PBE gives ordered InSe0.5S0.5(100) surface (Pmn21, #31) (6.1 Å slab) an average nearest-neighbor distance of 2.508 Å, a slab thickness between the outermost nuclei of 4.639 Å and a smallest interatomic separation of 2.388 Å. PBE+D3(BJ) predicts that a 2D sheet of Mo1 S1 Te1 (P-3m1, #164) (thickness of 3 layers) has an average nearest-neighbor distance of 2.515 Å, a vertical distance between the top and bottom atoms of 16.36 Å and an avg. interlayer spacing of 6.484 Å. PBE+D3(BJ) predicts that a 2D sheet of 3R-WS2 (R3m, #160) (thickness of 5 layers) has an average nearest-neighbor distance of 2.408 Å, a vertical distance between the top and bottom atoms of 27.38 Å and an avg. interlayer spacing of 6.056 Å. PBEsol gives the (110) surface of InBi (F-43m) (9.5 Å film) an average nearest-neighbor distance of 2.894 Å, a slab thickness between the outermost nuclei of 7.804 Å and a smallest interatomic separation of 2.885 Å. PBEsol gives a 2D sheet of Hf2 S2 Se3 Te3 Zr2 an average nearest-neighbor distance of 2.655 Å, a vertical distance between the top and bottom atoms of 3.914 Å, an a-axis lattice constant of 3.709 Å, a unit-cell edge length b of 13.04 Å, a mean S–neighbor distance (3 nearest neighbors) of 2.521 Å and a mean Te–neighbor distance (3 nearest neighbors) of 2.886 Å. PBE gives MoSi2-type Ti2Zn(110) surface (4.3 Å slab) an average nearest-neighbor distance of 2.663 Å, a slab thickness between the outermost nuclei of 2.424 Å and a smallest interatomic separation of 2.625 Å. PBE gives Nb1 Sc1(11-20) surface (P-6m2, #187) (6.1 Å slab) an average nearest-neighbor distance of 2.797 Å, a slab thickness between the outermost nuclei of 4.953 Å and a smallest interatomic separation of 2.649 Å. PBE gives the (010) surface of TaNbAsP (Imm2) (5.2 Å film) an average nearest-neighbor distance of 2.507 Å, a slab thickness between the outermost nuclei of 3.593 Å and a smallest interatomic separation of 2.449 Å. PBEsol predicts that B20 CoSi(001) surface (8.8 Å slab) has an average nearest-neighbor distance of 2.286 Å, a slab thickness between the outermost nuclei of 7.280 Å and a smallest interatomic separation of 2.265 Å. PBEsol gives ordered Ge2.5Si1.5C(11-20) surface (R3m, #160) (7.2 Å slab) an average nearest-neighbor distance of 2.117 Å, a slab thickness between the outermost nuclei of 6.788 Å and a smallest interatomic separation of 1.840 Å. PBE predicts that a (11-20)-cut slab of Co1 Ge1 Ni1 Si3 (~8 Å thick, outermost Co replaced by Pt) has an average nearest-neighbor distance of 2.359 Å, a vertical distance between the top and bottom atoms of 6.391 Å and a substituent–host nearest-neighbor distance in the film of 2.462 Å. PBE+D3(BJ) predicts that a 2D sheet of Sn1 Te4 Zr1 (P2/m, #10) (thickness of 2 layers) has an average nearest-neighbor distance of 2.901 Å, a vertical distance between the top and bottom atoms of 10.24 Å and an avg. interlayer spacing of 6.618 Å. PBE predicts that pyrite-type PtBi2(001) surface (10.3 Å slab) has an average nearest-neighbor distance of 2.765 Å, a slab thickness between the outermost nuclei of 8.320 Å and a smallest interatomic separation of 2.760 Å. PBE gives the (11-20) surface of δ-WN (P-6m2) (5.7 Å film) an average nearest-neighbor distance of 2.110 Å, a slab thickness between the outermost nuclei of 4.142 Å and a smallest interatomic separation of 2.090 Å. PBE gives Al2 Mn1 Ni1(110) surface (P4/mmm, #123) (7.9 Å slab) an average nearest-neighbor distance of 2.479 Å, a slab thickness between the outermost nuclei of 6.161 Å and a smallest interatomic separation of 2.420 Å. LDA gives As1 Ca1 Fe2 P1(100) surface (I4mm, #107) (7.7 Å slab) (remark: doubtful) an average nearest-neighbor distance of 2.316 Å, a slab thickness between the outermost nuclei of 6.021 Å and a smallest interatomic separation of 2.092 Å. PBEsol gives ordered Hf0.5Ti0.5N(11-20) surface (P-6m2, #187) (9.1 Å slab) an average nearest-neighbor distance of 2.079 Å, a slab thickness between the outermost nuclei of 7.624 Å and a smallest interatomic separation of 1.954 Å. PBEsol predicts that a (111)-cut slab of Nb3 Sn1 (~7 Å thick, outermost Sn replaced by Zn) has an average nearest-neighbor distance of 2.829 Å, a vertical distance between the top and bottom atoms of 4.804 Å and a substituent–host nearest-neighbor distance in the film of 2.944 Å. PBEsol gives C3 Mo1 Si2(010) surface (Imm2, #44) (14.4 Å slab) an average nearest-neighbor distance of 1.864 Å, a slab thickness between the outermost nuclei of 12.89 Å and a smallest interatomic separation of 1.772 Å. PBEsol predicts that Co1 Si1 Ti1(10-10) surface (P-62m, #189) (15.5 Å slab) has an average nearest-neighbor distance of 2.385 Å, a slab thickness between the outermost nuclei of 14.39 Å and a smallest interatomic separation of 2.267 Å. r2SCAN predicts that C2 Mo1 Ta1(11-20) surface (P-6m2, #187) (5.9 Å slab) has an average nearest-neighbor distance of 2.081 Å, a slab thickness between the outermost nuclei of 4.351 Å and a smallest interatomic separation of 1.996 Å. PBE predicts that Ge1 Si1 Ti1(010) surface (Imm2, #44) (3.5 Å slab) has an average nearest-neighbor distance of 2.571 Å, a slab thickness between the outermost nuclei of 2.338 Å and a smallest interatomic separation of 2.551 Å. PBE gives LiNbO3-type ZnTiO3(11-20) surface (5.1 Å slab) an average nearest-neighbor distance of 1.864 Å, a slab thickness between the outermost nuclei of 4.375 Å and a smallest interatomic separation of 1.761 Å. PBEsol gives a (100) film of Hf2Pd (about 8 Å thick, with Hg for the outermost Pd) an average nearest-neighbor distance of 2.841 Å, a vertical distance between the top and bottom atoms of 6.770 Å and a substituent–host nearest-neighbor distance in the film of 2.985 Å.